We ran PET-OMAD-S (machine-learned potential) on VW$_{3}$N$_{4}$ [Amm2] and found that its bulk modulus is 352 GPa.

We ran DFT-r2SCAN on Sc3GaN4 [Pmmm] and found that its bulk modulus is 214 GPa.

When Zn$_{3}$Al$_{5}$ [Cmmm] is calculated with DFT-HSE06, the bulk modulus is 78 GPa.

When CsVCl$_{6}$ [R$\bar{3}$] is calculated with DFT-PBEsol, the bulk modulus is 11 GPa.

When PdAgZn$_{2}$ [Fm$\bar{3}$m] is calculated with PET-OMAD-S (machine-learned potential), the bulk modulus is 131 GPa.

When HfLuB4 [Pmmm] is calculated with DFT-r2SCAN, the bulk modulus is 220 GPa.

We ran DFT-r2SCAN on MnRh$_{2}$Al$_{3}$ [P4/mmm] (remark: doubtful) and found that its bulk modulus is 156 GPa.

When orthorhombic W2Co2TiHf [Imm2] is calculated with PET-OMat-S (machine-learned potential), the bulk modulus is 203 GPa.

We ran MACE-MPA-0 (machine-learned potential) on Sr2HfAlO6 [Fm-3m] and found that its bulk modulus is 149 GPa.

We ran rVV10 on HfTi2S5Se [P3m1] and found that its bulk modulus is 41 GPa.

We ran PET-OMat-S (machine-learned potential) on SnHfO$_{3}$ [P2$_{1}$/m] and found that its bulk modulus is 79 GPa.

When LaAuAgGe2 [I-4m2] is calculated with DFT-PBEsol, the bulk modulus is 100 GPa.

When SrPd$_{2}$GaP [I4mm] is calculated with DFT-PBEsol, the bulk modulus is 93 GPa.

When Hf$_{2}$ZrTiN$_{4}$ [Pmmm] is calculated with DFT-PBEsol, the bulk modulus is 280 GPa.

When Na$_{2}$AgPO$_{4}$ [I$\bar{4}$2m] is calculated with DFT-PBEsol, the bulk modulus is 66 GPa.

When AgRh4Ti5 [P4/mmm] is calculated with PET-OMat-S (machine-learned potential), the bulk modulus is 156 GPa.

When BaSrAl$_{4}$ [Imm2] is calculated with PET-OMat-S (machine-learned potential), the bulk modulus is 40 GPa.

When Sr$_{5}$CaGeO$_{8}$ [Immm] is calculated with DFT-PBEsol, the bulk modulus is 98 GPa.

We ran PET-OMat-S (machine-learned potential) on trigonal Ir1 Li1 Se2 [#164] and found that its bulk modulus is 60 GPa.

When Mg2Zn2CdO5 [Cm] is calculated with DFT-HSE06, the bulk modulus is 127 GPa.

When GeInSbSe [P3m1] is calculated with SevenNet-0+D3(BJ) (machine-learned potential), the bulk modulus is 32 GPa.

When Ni$_{5}$Tl [Cmmm] is calculated with DFT-PBEsol, the bulk modulus is 186 GPa.

When Sc$_{4}$O [Pm$\bar{3}$m] is calculated with MACE-MPA-0 (machine-learned potential), the bulk modulus is 74 GPa.

We ran PET-OMat-S (machine-learned potential) on VNi$_{2}$Si$_{2}$ [I4/mmm] and found that its bulk modulus is 179 GPa.

When ScRhNiLi [F$\bar{4}$3m] is calculated with PET-OMat-S (machine-learned potential), the bulk modulus is 103 GPa.

We ran PET-OMAD-S (machine-learned potential) on Ta3Au [P4/mmm] and found that its bulk modulus is 196 GPa.

We ran MACE-MPA-0 (machine-learned potential) on Li$_{4}$Sr$_{3}$SnSiN$_{6}$ [Cm] and found that its bulk modulus is 75 GPa.

We ran PET-MAD-S 1.6 (machine-learned potential) on Rb$_{3}$Ag$_{3}$Sb$_{2}$ [R$\bar{3}$m] and found that its bulk modulus is 18 GPa.

We ran DFT-PBEsol on BaSr$_{5}$Mg$_{2}$Ag$_{4}$ [I4/mmm] and found that its bulk modulus is 27 GPa.

We ran DFT-PBEsol on YTi$_{2}$N$_{3}$ [I4/mmm] and found that its bulk modulus is 224 GPa.

When InGa$_{3}$Sb$_{4}$ [Pmm2] is calculated with DFT-PBEsol, the bulk modulus is 49 GPa.

When CaZn3O4 [Pm-3m] is calculated with PET-OMAD-S (machine-learned potential), the bulk modulus is 162 GPa.